| formula | case | method | remark | log10 of the upper limit to the high-pressure-limit rate constant (s⁻¹) at 200 °C | log10 of the upper limit to the high-pressure-limit rate constant (s⁻¹) at 300 °C | log10 of the upper limit to the high-pressure-limit rate constant (s⁻¹) at 400 °C |
|---|---|---|---|---|---|---|
| gas-phase reaction Ga(hfac) → Ga + hfac | hfac: hexafluoroacetylacetonato | a collision-limit estimate on CCSD(T)//PBE0-D3(BJ) | not checked against measurements | -31.2 | -22.7 | -16.7 |